First-principles data

Formula	System	Functional	Remark	Fermi level, counted upwards from the conduction band minimum, at which the ion takes two electrons and parts into a neutral O vacancy and a distant ion (charge +1) [eV]
F-for-O substitution in amorphous In-Ga oxide with 1 In to every 2 Ga	O site originally coordinated by Ga (1.83 Å) and two In (2.06 and 2.15 Å)	HSE06	a learned potential made the glass; not checked against measurements; one site in one model; it settled at another place or with other bonds; includes a lasting rearrangement of the glass	0.15
substitutional fluorine impurity (F_O) in low-density (5.53 g cm⁻³) amorphous InGaZnO<sub>4</sub>	O site originally coordinated by Zn (1.96 Å) and two In (2.05 and 2.07 Å)	HISS	a learned potential made the glass; not checked against measurements; one site in one model	-0.04